Formula	Space group	Method	CBM effective mass [m0]
FeZn2SbO6	R3, No. 146	r²SCAN+U	4.80
Bi2BaTe4	Cmcm, No. 63	r²SCAN+rVV10	0.20
C8H12Cl4FeN6	P-1, No. 2	r²SCAN+rVV10	13.00
ordered BaI1.5Br0.5	C2/m, No. 12	r²SCAN+rVV10	1.30
MgAg2GeTe4	I-42m, No. 121	r²SCAN+rVV10	0.13
MnCaTl2Cl6	R-3, No. 148	r²SCAN+U+rVV10	0.75
WRb3F6	P4/mnc, No. 128	r²SCAN+U	0.51
Cd5B3O9Cl	Cm, No. 8	r2SCAN meta-GGA	0.38